DFT results

hcp Ru(0001) / one sheet of 2H-MoS2 / hcp Ru(0001) junction, stack given bottom to top, 4:3:4 coincidence cells, strain up to 1%, sequential in-plane rotations 30° then 30° of the close-packed rows relative to the layer below, sheet referenced to its zigzag rows by r²SCAN+rVV10 (remark: the same calculation in r2SCAN missed its lab check; an idealized interface) => work of adhesion (between the 2H-MoS2 and the upper Ru) 1.88 J/m²
1T-HfS<sub>2</sub> (space group P-3m1), Al substitutional on Hf by r²SCAN+rVV10 => d<sub>NN</sub>(Al–S) at q = -1 2.45 Å, Δr(Al) from the lattice site, q = -1 0.01 Å
Ga vacancy near the interface of Al2O3 on GaN(0001), interface 1: Ga-polar GaN(0001) against Al<sub>2</sub>O<sub>3</sub>, site 0.8 Å into GaN with 3 N and 1 O neighbours by HSE06 (remark: one site in one model; the defect moves or rebonds away from this site; includes a wider rearrangement of the stack; not converged with the cell's size; this method missed its lab check; includes rebonding) => vertical CTL from q = +3 to q = +2 with respect to the GaN VBM 3.11 eV, relaxation energy after the vertical transition from charge +3 to +2 1.55 eV, vertical CTL from q = +2 to q = +3 with respect to the GaN VBM 0.11 eV, relaxation energy after the vertical transition from charge +2 to +3 1.45 eV, ΔQ = (Σ m<sub>i</sub> ΔR_i²)^½ between charge states +3 and +2 3.8 amu^½ Å
polar orthorhombic (Pca21) ZrO2 with La on 6.25% of the cation sites and Ta on 6.25% of the cation sites, stress-free, one quasi-random Zr28La2Ta2O64 cell, lowest unconstrained path found for polarization reversal in 32 formula units by r2SCAN (remark: not checked against measurements; its saddle is one of uniform reversal) => polarization switching barrier 20.7 meV per formula unit
non-crystalline In–Ga–Zn oxide with [In]:[Ga]:[Zn] = 1:1:2, O atom (neighbours Zn at 1.97 Å (which has 4 O), Zn at 2.06 Å (4 O), In at 2.16 Å (6 O), In at 2.26 Å (6 O); 3.02 Å from the defect) at an O vacancy (charge +1; the missing O was bonded to 2 In and 2 Zn; nearest metals Zn at 1.7 Å, In at 2.3 Å, In at 2.8 Å, Zn at 3.1 Å and Ga at 3.1 Å) by HSE06 on r²SCAN geometries (remark: a learned potential made the glass; it may ionize in a larger cell; this form is never the stable one in HSE06) => s-projected atomic spin population (PAW sphere) 0.009 electrons, p component of the local spin magnetization in the PAW sphere 0.043 electrons
WO<sub>3</sub> (amorphous, OH: 4.1 nm⁻², W native oxide model) vs SiO<sub>2</sub> (amorphous, OH: 4.1 nm⁻²), initial uptake of methoxo(methyl)bis(methylcyclopentadienyl)hafnium with no inhibitor, at 10 Pa precursor by transition-state theory on rev-vdW-DF2//r²SCAN+rVV10 (no better than guessing on published processes) (remark: this method missed its lab check on sticking probabilities; first steps on ideal surfaces, not a film's selectivity; one patch of a glass that a learned potential made; the reference surface relaxed to a lower form; the slab has a lower form; this approach missed its lab check on selectivity; uptake on oxidised W may be too high) => lg of the uptake rate on surface-oxidised W relative to that on SiO<sub>2</sub>, at 150 °C 0.1, lg of the uptake rate on surface-oxidised W relative to that on SiO<sub>2</sub>, at 250 °C 0.9, lg of the uptake rate on surface-oxidised W relative to that on SiO<sub>2</sub>, at 350 °C 1.9
Mo(110) (clean surface), ordered monolayer of the thiol C12H23F3S (R-SH → RS* + ½ H2, R = 12,12,12-trifluorododecyl), coverage 4.77 molecules nm⁻², 1 per surface cell by rev-vdW-DF2 (remark: this kind of calculation missed its lab check; such tilts were far too large) => off-normal tilt of the molecular chains 34 deg
wz-Zn<sub>0.67</sub>Mg<sub>0.33</sub>O with Y and compensating vacancies on 8.33% and 4.17% of the cation lattice sites, respectively, fully relaxed Zn<sub>26</sub>Mg<sub>16</sub>Y<sub>4</sub>O<sub>48</sub> supercell, one special quasi-random structure by r²SCAN+rVV10 => average Born effective charge of O perpendicular to the c axis -2.00 e, Z*<sub>33</sub>(O), mean, with axis 3 along c -2.07 e
bare NiSi(010), in the setting Pnma, whose b is the shortest axis, etch step CCl4(g) → CCl2 (on 2 Ni) + 2 Cl (each on 1 Si), where the CCl2 is held only through its Cl, with no bond from its C to the surface (CCl4 breaking its C-Cl bond), 1.13 nm² cell by r²SCAN+rVV10 (remark: the surface is metastable, as it has a lower form) => ΔZPE of activation from the adsorbed state -0.02 eV, zero-point energy correction to the transition-state energy, relative to the separated reactants -0.01 eV, zero-point correction to the adsorption energy before reaction 0.01 eV
the Al vacancy on Al/Mo-terminated A15 Mo3Al(100), ideal cut, lowest-energy termination by RPBE + transition-state theory with r²SCAN vibrations (remark: the same calculation in r2SCAN missed its lab check on pure metals' adatoms; a lower path may exist; this ideal face wouldn't be stable in equilibrium) => log10 of the defect diffusion coefficient in cm²/s at 300 °C along the faster of two orthogonal surface directions -17.9, decadic logarithm of δD in cm³ s⁻¹ for mass transport by surface diffusion at 100 °C along the faster of two mutually perpendicular surface axes, with the crystal at stoichiometry -64.3, decadic logarithm of δD in cm³ s⁻¹ for mass transport by surface diffusion at 300 °C along the faster of two mutually perpendicular surface axes, with the crystal at stoichiometry -44.3, decadic logarithm of δD in cm³ s⁻¹ for mass transport by surface diffusion at 400 °C along the faster of two mutually perpendicular surface axes, with the crystal at stoichiometry -38.7
breaking in water of the tin–oxygen bond of Sn(OH)<sub>3</sub>-OSn(OH)<sub>3</sub>, a cluster mimicking SnO<sub>2</sub>, by NH<sub>2</sub>OH binding through its own oxygen, microsolvated by 3 extra waters, 1 mol/L etchant, metal binds the entering ligand first by LC-ωPBE-D3(BJ)/SMD//B3LYP-D4 (remark: this method missed its lab check; the metal has fewer neighbors than in many solids, so may react far more easily than its film; the metal may hold too few waters; ωB97M-V's barriers on metals are below measured ones; forms with a further bridge, which can be much lower, were left out) => Δ‡G at 25 °C (greatest increase from the reactants or any preceding local minimum) 49.8 kJ/mol, per-bond log10 TST rate (rate in s⁻¹) for 1 M etchant at T = 25 °C 4.1
gaseous SiHFClBr, name: bromochlorofluorosilane by ωB97M-V//ωB97X-D3(BJ) => vertical ionisation energy (VIE) 11.37 eV, AIE 10.93 eV